According to r2SCAN on HSE06 geometries, a N–N defect pair (N_C–N_C) in diamond (carbon) (charge +1, spin 1/2, about D3d symmetry, nucleus: C with 4 C at 1.53 to 1.55 Å, 2.51 Å from the atom with the most spin, mean of 12 alike) (remark: in a test radical the isotropic part was over 25% off the all-electron value) has an isotropic ¹³C hyperfine coupling a of 4.75 MHz and an axial ¹³C hyperfine coupling b (A∥ = a + 2b) of 0.89 MHz.
At the r2SCAN on HSE06 geometries level, Mg on Si's site next to Si on C's site in 4H-SiC (space group P63mc) (4H polytype, charge -1, spin 1/2, on the quasi-cubic site of C and the quasi-cubic site of Si, about C3v symmetry, nucleus: C with 4 Si at 1.92 to 1.95 Å and 1 Mg at 2.41 Å, 4.82 Å from the atom with the most spin) (remark: in a test radical the isotropic part was over 25% off the all-electron value) shows an isotropic ¹³C hyperfine coupling a of 22.6 MHz and an axial ¹³C hyperfine coupling b (A∥ = a + 2b) of 0.31 MHz.
At the DD-PBE0 on HSE06 geometries level, a C–Mg defect pair (C_O–Mg_Hf) in monoclinic hafnium oxide (space group No. 14) (charge -1, spin 1/2, on the O site with 3 Hf at a mean 2.08 Å, about C1 symmetry, nucleus: C with 1 O at 1.39 Å, 2 Hf at 2.21 to 2.47 Å and 1 Mg at 2.34 Å, part of the defect and with the most spin) (remark: this charge is never the stable one) shows an isotropic ¹³C hyperfine coupling a of 60.9 MHz, an axial ¹³C hyperfine coupling b (A∥ = a + 2b) of 59.1 MHz and a net spin on the atom (in its Voronoi cell) of 0.643 electrons.